DFT results

- La-substituted wurtzite GaN (8.33% cation-site substitution), film orientation (0001), biaxial strain -3%, one Ga44La4N48 SQS, switching path: uniform, via layered hexagonal: DFT (LDA) (remark: not checked against measurements) ferroelectric switching barrier 561.6 meV per formula unit, energy of the polarization-reversed state with respect to the starting state, for a fixed dopant arrangement 0.6 meV per formula unit, half the switched polarization along c 142.5 μC/cm2
- *CH3CH2OH → *CH2CH2OH + *H over Mo(110): RPBE//rev-vdW-DF2 barrier height from the adsorbed reactant to the transition state 0.92 eV, transition-state energy relative to the gas-phase reactant 0.78 eV
- wurtzite ZnO (P63mc), Mg on Zn's site next to a vacancy of Zn, charge +1, spin 3/2, about Cs symmetry, nucleus: O with 2 Zn at 1.91 Å and 1 Mg at 1.92 Å, 3.44 Å from the atom with the most spin: DFT-HSE06 isotropic ¹⁷O hyperfine constant A_iso -6.85 MHz, electron–nuclear dipolar coupling constant T for ¹⁷O (A∥ = A_iso + 2T) -6.22 MHz, ¹⁷O quadrupole coupling constant 2.28 MHz, EFG asymmetry parameter η 0.55, Voronoi spin population of the atom 0.127 electrons, s-projected spin magnetization within the atom's PAW sphere 0.004 electrons
- Sb ad-cluster of 3 atoms on Ti(0001), lowest-energy isomer identified, without surface reaction: DFT-PBEsol (remark: the same calculation in r2SCAN+rVV10 missed its lab check; the program warned about an electronic state; the slab's magnetism may be an artefact) −E_form per atom of the adsorbed cluster, relative to isolated adatoms (positive = stable) 0.00 eV, adatom detachment energy (one atom, final state an isolated adatom) 0.01 eV, binding energy per atom relative to free atoms (positive = bound) 4.84 eV
- TaN(100) (cubic, clean, distorted), surface Ta atom (bonded to 5 N, and to C of the adsorbate; 0.5 Å below the adsorbate-free surface's top heavy atom; one of 2 alike) beside reacted InMe3 (split into CH3In (on Ta) and 2 × CH3 (on Ta)), surface coverage 0.65 nm⁻²: r2SCAN ΔSCF on r2SCAN+rVV10 geometries (remark: its lab check passed, but had no case like this; the thin slab distorts; the surface is metastable, as it has a lower form; the slab is probably too thin, so it may be 0.4 eV off; its calibration, in a metal, may not carry over; other products may be lower) Ta 4f7/2 core-electron binding energy (CEBE) from EF on a scale anchored to one measured line 23.85 eV
- atomic N adsorbed on fluorinated β-Ga2O3(010), with 2.9 terminal F and 8.7 bridging F per nm², coverage 0.73 per nm²: ωB97M-V//r2SCAN+rVV10 (remark: not checked against measurements; the surface is metastable, as it has a lower form; a bond of the surface opens) E_ads (negative for stable adsorption) -0.96 eV, adsorption energy relative to ½ N2 4.05 eV
- Y2Au2Sn (P4_2/mnm), after r2SCAN structural relaxation: r2SCAN + Boltzmann transport with a constant mean free path (remark: this method missed its lab check; the bands' parts of the mean Hall coefficient nearly cancel, so unequal scattering could change even its sign; so anisotropic that a polycrystal's value can lie far from the mean) effective carrier density derived from the magnitude of the averaged Hall coefficient at 295 K 2.62 ×10²² cm⁻³, 295 K Hall mobility per nm of MFP 0.882 cm2/V·s
- amorphous multicomponent oxide with In, Ga and Zn cations in a mole ratio of 4:1:1, O atom (bonded to 2 In and 1 Ga; 2.81 Å from the defect) at an O vacancy (charge 0; the missing O was bonded to 2 In and 2 Ga; nearest metals Ga at 1.5 Å, Ga at 1.7 Å, In at 2.3 Å, In at 2.4 Å and Ga at 3.4 Å): LAK on r2SCAN geometries (remark: such values missed their lab check; a learned potential made the glass; the structure isn't a minimum in HSE06) ¹⁷O C_Q 3.81 MHz